Computed values

Within DFT (PBE), the (100) surface of LiInO2 (I41/amd) (8.7 Å film) is found to have an E_vac − E_CBM of 3.64 eV.
The (11-20) surface of MgZnSe2 (P3m1) (10.4 Å film) was studied in DFT (PBE), where its E_vac − E_CBM equals 3.74 eV.
Within r2SCAN+rVV10, an ultrathin sheet of 3R-MoSSe (N = 2 layers) (remark: doubtful) is found to have an E_vac − E_CBM of 3.86 eV.
An ultrathin sheet of LaYGeI₂ (R3m, rhombohedral) (layer number N = 1) was studied in HSE06 hybrid DFT (remark: doubtful), where its E_vac − E_CBM equals 4.40 eV.
HfNF(100) (Pmn2₁, orthorhombic) (film thickness 8.3 Å) was studied in optB88-vdW, where its E_vac − E_CBM equals 2.53 eV.
The (010) surface of HfSnO4 (Cmmm) (13.6 Å film) was studied in DFT-LDA, where its E_vac − E_CBM equals 5.99 eV.
Within DFT-LDA, Hg₃SeTe₂(112̄0) (P3m1, trigonal) (film thickness 4.5 Å) is found to have an E_vac − E_CBM of 3.68 eV.
The (0001) surface of Rh2O3 (R-3c) (9.4 Å film) was studied in DFT (PBE), where its E_vac − E_CBM equals 4.54 eV.
Within HSE06@PBE, an ultrathin sheet of MoO₃-II (P2₁/m, monoclinic) (layer number N = 1) is found to have an E_vac − E_CBM of 6.33 eV. When MoO3 (Pnma) is measured, the electron affinity is 6.4 eV.
The (11-20) surface of SrLi4CTe (R3m) (10.6 Å film) was studied in HSE06 hybrid DFT (remark: doubtful: the cells may differ in a second way, such as a distortion that only some of them made, so their differences needn't come from the stated change), where its E_vac − E_CBM equals 2.36 eV.
The (11-20) surface of CaCd2As2 (P-3m1) (6.7 Å film) was studied in PBE0@PBE, where its E_vac − E_CBM equals 3.71 eV.
SnSeS(110) (Imma, orthorhombic) (film thickness 8.0 Å) was studied in revPBE+D3(BJ), where its E_vac − E_CBM equals 4.86 eV.
Within r2SCAN meta-GGA, the (100) facet of indium gallium phosphide (In₄GaP₅) (Imm2, orthorhombic) (film thickness 4.1 Å) is found to have an E_vac − E_CBM of 3.62 eV.
The (100) facet of stishovite (SiO₂) (P4₂/mnm, tetragonal) (film thickness 10.5 Å) was studied in LAK, where its E_vac − E_CBM equals 3.42 eV. As measured, SiO2 (amorphous) has an electron affinity of 0.9 eV (300 K, approximate).
Within DFT-LDA, GeSc₂SeTe₃(100) (Imm2, orthorhombic) (film thickness 8.6 Å) is found to have an E_vac − E_CBM of 4.50 eV.
A sheet of 3R-WS2 (R3m) (4 layers) was studied in DFT-LDA (remark: doubtful), where its E_vac − E_CBM equals 4.19 eV.
The (11-20) surface of Mg2SSe (P3m1) (10.3 Å film) was studied in SCAN, where its E_vac − E_CBM equals 3.03 eV.
A (110)-cut slab of potassium sodium hydride (KNaH₂) (slab thickness ca. 10 Å, Miller indices {100} referred to the underlying cubic lattice) was studied in DFT-LDA, where its E_vac − E_CBM equals 1.36 eV.
Within PBE+U, the (001) surface of MnWO4 (P2/c) (5.0 Å film) is found to have an E_vac − E_CBM of 3.60 eV.
Within DFT (PBEsol), the (001) facet of cadmium chloride (CdCl₂) (Pnnm, orthorhombic) (film thickness 5.8 Å) is found to have an E_vac − E_CBM of 4.76 eV.
Within DFT (PBEsol), the (11-20) surface of Hg2SSe (P3m1) (8.5 Å film) is found to have an E_vac − E_CBM of 4.70 eV.
Within DFT (PBE), the (112̄0) facet of lutetium yttrium oxide (LuYO₃) (P3m1, trigonal) (film thickness 7.2 Å) is found to have an E_vac − E_CBM of 1.76 eV.
MgSiP₂(010) (Pna2₁, orthorhombic) (film thickness 12.1 Å) was studied in r2SCAN+rVV10, where its E_vac − E_CBM equals 3.96 eV.
The (0001) surface of 4H-Ge (P63/mmc) (13.3 Å film, hydrogen-capped) was studied in HSEsol, where its E_vac − E_CBM equals 4.07 eV.
A sheet of In2SeS (R3m) (4 layers) was studied in r2SCAN+D4 (remark: doubtful), where its E_vac − E_CBM equals 4.49 eV.
Within r2SCAN meta-GGA, the (112̄0) facet of gallium aluminum arsenide (Ga₂Al₃As₅) (Cm, monoclinic) (film thickness 4.0 Å) is found to have an E_vac − E_CBM of 3.62 eV.
Within DFT (PBEsol), the (110) facet of cesium palladium platinum selenide (Cs₂PdPt₂Se₄) (Fmmm, orthorhombic) (film thickness 5.7 Å) (remark: doubtful: the cells may differ in a second way, such as a distortion that only some of them made, so their differences needn't come from the stated change) is found to have an E_vac − E_CBM of 3.21 eV.
An ultrathin sheet of Y₂GeI₂ (R3̄m, rhombohedral) (layer number N = 1) was studied in r2SCAN+rVV10, where its E_vac − E_CBM equals 4.31 eV.
Within r2SCAN meta-GGA, Ga₃Al₂AsSb₄(100) (Imm2, orthorhombic) (film thickness 8.6 Å) is found to have an E_vac − E_CBM of 4.15 eV.
Within r2SCAN+D4, wurtzite LiCl(112̄0) (film thickness 11.8 Å) is found to have an E_vac − E_CBM of 1.32 eV.
Within r2SCAN+rVV10, the (11-20) surface of NiTeSe (P3m1) (3.7 Å film) is found to have an E_vac − E_CBM of 4.31 eV.
rutile-type ZrO₂(001) (film thickness 4.9 Å) was studied in DFT (PBEsol), where its E_vac − E_CBM equals 2.16 eV. Measurements on ZrO2 (phase not stated) find an electron affinity of 2.4 eV.